First-principles data

Task: estimate the mBEEF result for LaNiO6Cl [P312] (remark: not the ground state).
Answer: magnetic moment 0.22 μ_B/atom